amorphous InGaZnO4 (cooled at 3 K/ps), O atom (neighbours Ga at 1.88 Å (which has 3 O), Ga at 1.88 Å (4 O), Zn at 2.09 Å (4 O); 2.52 Å from the defect) at an O vacancy (charge +1; the missing O was bonded to 2 Ga and 2 Zn; nearest metals Ga at 1.8 Å, Zn at 2.0 Å, Zn at 2.3 Å, Ga at 2.4 Å and Ga at 3.6 Å); HSE06 on r2SCAN geometries (remark: a learned potential made the glass; this form is never the stable one in HSE06); net s spin on the atom (in its PAW sphere) 0.005 electrons; net p spin on the atom (in its PAW sphere) 0.047 electrons